Q: What does r2SCAN give for a neutral titanium-on-aluminum antisite in TiMo5PtAl [#25] (cell size N_atoms = 32)?
A: The DOS within ~0.4 eV of EF is 0.865 states/eV per atom.

Task: estimate the r2SCAN result for Cu substituting for Co in TaRhCo4 [F-43m] (1 in 16).
Answer: DOS within ~0.4 eV of EF 0.952 states/eV per atom, spin polarization near the Fermi level -55.06 %, net spin magnetic moment per cell 26.16 μB and largest atomic spin magnetic moment 1.871 μB